Simulation summary

| Formula | Space group | System | Method | Remark | Electron effective mass [m_e] | measured |
|---|---|---|---|---|---|---|
| ZrSiC2 | P3m1 | - | GGA-PBEsol | doubtful | 0.24 | - |
| VLuS4 | I4_1/amd | - | r²SCAN | - | 0.60 | - |
| NaH | Fm-3m | - | MS2 | - | 0.48 | - |
| MgGeN2 | P3m1 | -1.5% biaxial strain in the (0001) plane | PBE+D3 | doubtful: the gap is so narrow that the bands may be inverted | 0.12 | - |
| zinc-blende InP | F-43m | +0.75% biaxial strain in the (001) plane | vdW-DF-C09 | - | 0.04 | unstrained InP (F-43m): electron mass 0.077 m_e (at Γ) |
| CaZnSe2 | P3m1 | - | GGA-PBE | - | 0.14 | - |
| LuAsO4 | I41/amd | on the lattice of LuVO4 | r²SCAN | - | 0.42 | - |
| B1 SrS | - | +1.5% biaxial strain in the (001) plane, other dimensions held | GGA-PBEsol | doubtful | 0.41 | - |
| Ca2PI | R-3m | -2.4% biaxial strain in the (11-20) plane, other dimensions held | mBJ | doubtful | 0.47 | - |
| NbNaN2 | R-3m | - | GGA-PBE | - | 0.63 | - |
| MgO | Fm-3m | at 3 GPa | r²SCAN+D4 | - | 0.37 | - |
| SnCdSSe | R3m | on the lattice of PbSnSSe | GGA-PBEsol | doubtful | 0.19 | - |
| Na3As-type Li3P | - | - | GGA-PBEsol | - | 0.29 | - |
| PbCd3F8 | Pm-3m | - | GGA-PBEsol | - | 1.99 | - |
| 2H-GaAgO2 | - | - | LDA | - | 0.34 | - |
| ordered Sc0.5In0.5N | P3m1 | - | GGA-PBE | - | 0.21 | - |
| rock-salt BaS | Fm-3m | +0.5% biaxial strain in the (001) plane | GGA-PBEsol | doubtful | 0.43 | - |
| ordered Cd0.5Zn0.5Te | P-4m2 | - | GGA-PBEsol | - | 0.07 | - |
| CdPb2STe2 | P-3m1 | - | GGA-PBEsol | doubtful: the gap is so narrow that the bands may be inverted | 0.19 | - |
| LiSbTe2 | R-3m | - | LDA | - | 0.15 | - |
| Sc2GaN3 | I4/mmm | on the lattice of Sc2AlN3 | GGA-PBEsol | doubtful: the gap is so narrow that the bands may be inverted | 0.22 | - |
| Zn2MgS2Te | P3m1 | - | GGA-PBE | - | 0.15 | - |
| rock-salt MgS | Fm-3m | - | GGA-PBEsol | - | 0.34 | - |
| calcite (CaCO3) | - | +3% uniaxial strain along [0001], other dimensions held | r²SCAN | doubtful | 1.74 | - |